Computed values

## La at the Σ5 (310)[001] symmetric tilt grain boundary in bcc Mo, one solute atom per 0.78 nm²
RPBE results
remark: only its sign in r2SCAN was checked against measurements
Rice-Wang change in work of separation per solute atom, solute at its most stable site on either fracture surface (negative if embrittling): -3.36 eV

## Na at the coincidence interface of Mo(001) with TiN(001), one solute atom per 0.79 nm², matched at 8:9 surface cells, rotated by 45°, TiN strained by -0.7% and -0.7%
r2SCAN results
remark: this method missed its lab check; an idealized interface, with no sites tried inside the TiN
Rice-Wang change in work of separation per solute atom, solute on the TiN fracture surface (negative if embrittling): -0.91 eV
change in work of separation per unit area, solute on the TiN fracture surface: -0.18 J m-2